| crystal | space group | system | method | result |
|---|---|---|---|---|
| AlCd | P-6m2 | superlattice period 1 + 1 | PET-MAD-S 1.6 (machine-learned potential) | V/N 19.2 Å3/atom |
| Al₅PAs₂Sb₂ | Imm2 | - | PBEsol | calculated direct gap Eg,dir 0.901 eV |
| Cd2HgZnTe4 | Cm | - | PET-OMat-S (machine-learned potential) | frequency of the lowest Γ-point optical mode (negative values denote imaginary frequencies) 23.31 cm^-1 |
| BaSrZn4 | P6/mmm | - | PBEsol | room-temperature resistivity 45.4 μΩ·cm |